DFT results

CoCuInNb(110) surface (No. 216), 6.5 Å film by r²SCAN → mean nearest-neighbor separation 2.549 angstrom, extent of the slab's atomic coordinates along the surface normal 4.828 angstrom, separation of the closest pair of atoms 2.460 angstrom